Simulation summary

According to HSE06 ΔSCF, a Si atom (bonded to 3 O at 1.61 to 1.66 Å and 1 Si at 2.55 Å; 1.4 Å from the defect's centre; 2.8 Å into the amorphous SiO2 from the interface) at an O vacancy (charge 0; 3.8 Å into the amorphous SiO2 from the interface) in a stack of SiO2 on Si(111) (remark: atoms' shifts narrowly missed their lab check; one small model of the interface; the frozen core made Si's shifts 12% too large in test molecules; includes this model's interface dipole) has a core-level Si 2p binding-energy shift (relative to the mean line inside the Si without the defect) of 3.15 eV.